According to r²SCAN, Ta3As5 (space group Pmmm) has a cell volume per atom of 17 Å³/atom.
According to GGA-PBEsol, GaAl3O6 (space group Cm) has an electron effective mass m* of 0.35 m₀.
According to r²SCAN, a 2D sheet of AsSbSTe2 (remark: doubtful) has a CBM depth below vacuum of 4.8 eV.
At the r²SCAN level, Hf8C5 (space group R-3m) (+2% (0001) biaxial strain) shows a cell volume per atom of 16 Å³/atom.
Measurements on unstrained HfSiO4 (amorphous) find a band gap of 6.0 eV. According to AM05, HfSiO4 (space group Ima2) (uniaxial [100] strain of +0.5%) has a calculated band gap of 5.0 eV.
At the LDA level, MoSeTe (space group P-6m2) (+2% biaxial strain in the (0001) plane) shows a calculated lowest direct bandgap of 0.424 eV.
According to optB88-vdW, BeZnSeTe (space group P3m1) ((0001)-plane biaxial strain: +1.5%, cell clamped out of plane) has a calculated band gap of 1.4 eV.
At the GGA-PBE level, CsFeS2 (space group Immm) (-1.5% (001) biaxial strain) shows a calculated band gap of 0.8 eV.